[scalar-relativistic MP2] isolated neutral P–Ge diatomic system, lowest potential curve found, separated-atom asymptote set to zero (remark: not checked against measurements): interaction energy (0.5 Å apart) = 953.0 eV, interaction energy (0.6 Å apart) = 537.1 eV, interaction energy (0.7 Å apart) = 303.3 eV, interaction energy (0.8 Å apart) = 180.2 eV, interaction energy (0.9 Å apart) = 112.6 eV, interaction energy (1 Å apart) = 72.81 eV
[scalar-relativistic ωB97M-V] isolated neutral Al–Cd diatomic system, lowest potential curve found, separated-atom asymptote set to zero (remark: not checked against measurements): interaction energy (0.5 Å apart) = 1180.9 eV, interaction energy (0.6 Å apart) = 677.8 eV, interaction energy (0.7 Å apart) = 417.2 eV, interaction energy (0.8 Å apart) = 268.4 eV, interaction energy (0.9 Å apart) = 168.9 eV, interaction energy (1 Å apart) = 105.7 eV
[scalar-relativistic PBE0] isolated neutral I–Os diatomic system, lowest potential curve found, separated-atom asymptote set to zero (remark: not checked against measurements): interaction energy (0.4 Å apart) = 8608.8 eV, interaction energy (0.45 Å apart) = 5976.9 eV, interaction energy (0.5 Å apart) = 4296.1 eV, interaction energy (0.6 Å apart) = 2382.0 eV, interaction energy (0.7 Å apart) = 1372.9 eV, interaction energy (0.8 Å apart) = 815.0 eV
[scalar-relativistic PBE0] isolated system of two neutral osmium atoms, lowest potential curve found, separated-atom asymptote set to zero (remark: not checked against measurements; lacks spin-orbit coupling, which matters here): interaction energy (1.1 Å apart) = 174.3 eV, interaction energy (1.2 Å apart) = 104.0 eV, interaction energy (1.3 Å apart) = 60.80 eV, interaction energy (1.4 Å apart) = 34.14 eV, interaction energy (1.5 Å apart) = 17.92 eV, interaction energy (1.6 Å apart) = 8.175 eV
[scalar-relativistic r2SCAN] an isolated pair of neutral K and Tl atoms, lowest electronic state found, relative to the separate atoms (remark: not checked against measurements): interaction energy (0.3 Å apart) = 8847.9 eV, interaction energy (0.35 Å apart) = 5963.5 eV, interaction energy (0.4 Å apart) = 4129.8 eV, interaction energy (0.45 Å apart) = 2932.4 eV, interaction energy (0.5 Å apart) = 2139.3 eV, interaction energy (0.6 Å apart) = 1218.7 eV
[scalar-relativistic LDA] isolated neutral Br–Re diatomic system, lowest potential curve found, separated-atom asymptote set to zero (remark: not checked against measurements): interaction energy (0.35 Å apart) = 8935.5 eV, interaction energy (0.4 Å apart) = 6111.4 eV, interaction energy (0.45 Å apart) = 4310.5 eV, interaction energy (0.5 Å apart) = 3083.1 eV, interaction energy (0.6 Å apart) = 1609.7 eV, interaction energy (0.7 Å apart) = 899.9 eV
[scalar-relativistic ωB97M-V] an isolated pair of neutral Be and Pt atoms, lowest electronic state found, relative to the separate atoms (remark: not checked against measurements): interaction energy (0.45 Å apart) = 683.7 eV, interaction energy (0.5 Å apart) = 499.4 eV, interaction energy (0.6 Å apart) = 281.4 eV
[scalar-relativistic r2SCAN] isolated neutral Sc–Pt diatomic system, lowest potential curve found, separated-atom asymptote set to zero (remark: not checked against measurements): interaction energy (0.3 Å apart) = 9250.0 eV, interaction energy (0.35 Å apart) = 6199.3 eV, interaction energy (0.4 Å apart) = 4256.2 eV, interaction energy (0.45 Å apart) = 2993.4 eV, interaction energy (0.5 Å apart) = 2161.7 eV, interaction energy (0.6 Å apart) = 1200.6 eV
[scalar-relativistic PBE0] isolated neutral F–Nb diatomic system, lowest potential curve found, separated-atom asymptote set to zero (remark: not checked against measurements): interaction energy (0.2 Å apart) = 7071.0 eV, interaction energy (0.25 Å apart) = 4432.5 eV, interaction energy (0.3 Å apart) = 2893.8 eV, interaction energy (0.35 Å apart) = 1965.7 eV, interaction energy (0.4 Å apart) = 1387.0 eV, interaction energy (0.45 Å apart) = 1011.0 eV
[scalar-relativistic CCSD(T)] isolated neutral Mo–Bi diatomic system, lowest potential curve found, separated-atom asymptote set to zero (remark: not checked against measurements; lacks spin-orbit coupling, which matters here): interaction energy (1.2 Å apart) = 134.4 eV, interaction energy (1.3 Å apart) = 90.86 eV, interaction energy (1.4 Å apart) = 61.77 eV, interaction energy (1.5 Å apart) = 41.94 eV, interaction energy (1.6 Å apart) = 27.76 eV, interaction energy (1.8 Å apart) = 11.09 eV
[scalar-relativistic r2SCAN] isolated neutral Cu–Cs diatomic system, lowest potential curve found, separated-atom asymptote set to zero (remark: not checked against measurements): interaction energy (0.8 Å apart) = 442.6 eV, interaction energy (0.9 Å apart) = 266.0 eV, interaction energy (1 Å apart) = 162.4 eV, interaction energy (1.1 Å apart) = 101.5 eV, interaction energy (1.2 Å apart) = 64.82 eV, interaction energy (1.3 Å apart) = 41.92 eV
[scalar-relativistic LDA] isolated neutral Rb–Ba diatomic system, lowest potential curve found, separated-atom asymptote set to zero (remark: not checked against measurements): interaction energy (0.35 Å apart) = 8029.3 eV, interaction energy (0.4 Å apart) = 5492.3 eV, interaction energy (0.45 Å apart) = 3912.5 eV, interaction energy (0.5 Å apart) = 2894.4 eV, interaction energy (0.6 Å apart) = 1685.1 eV, interaction energy (0.7 Å apart) = 996.8 eV